{"formula": "gallium nitride GaN", "case": "Mg–Mg defect pair (MgGa–MgGa), charge -1, spin 1/2, about Cs symmetry, nucleus: N with 3 Ga at 1.91 to 1.92 Å and 1 Mg at 2.06 Å, 3.2 Å from the atom with the most spin", "xc": "PBEsol on HSE06 geometries", "isotropic ¹⁴N hfcc [MHz]": 3.53, "¹⁴N anisotropic hyperfine constant b (A∥ = a + 2b) [MHz]": 3.90, "quadrupolar coupling constant CQ for nitrogen-14 [MHz]": -1.36, "local spin population from Voronoi analysis [electrons]": 0.077}
{"formula": "aluminum nitride AlN", "case": "substitutional Fe on the Al site (FeAl), charge +1, spin 2, about C3v symmetry, nucleus: N with 1 Fe at 1.89 Å and 3 Al at 1.95 Å, 1.89 Å from the atom with the most spin", "xc": "PBEsol on HSE06 geometries", "isotropic ¹⁴N hfcc [MHz]": 0.12, "¹⁴N anisotropic hyperfine constant b (A∥ = a + 2b) [MHz]": -1.84, "quadrupolar coupling constant CQ for nitrogen-14 [MHz]": 2.83, "local spin population from Voronoi analysis [electrons]": 0.024}
{"formula": "BN", "sg": "F-43m, #216", "case": "Mg–Mg defect pair (MgB–MgB), charge -1, spin 1/2, about C2v symmetry, nucleus: N with 4 B at 1.54 to 1.58 Å, 2.37 Å from the atom with the most spin, mean of 4 alike", "xc": "DD-PBE0 on HSE06 geometries", "isotropic ¹⁴N hfcc [MHz]": 3.91, "¹⁴N anisotropic hyperfine constant b (A∥ = a + 2b) [MHz]": 2.45, "quadrupolar coupling constant CQ for nitrogen-14 [MHz]": 0.42, "local spin population from Voronoi analysis [electrons]": 0.036}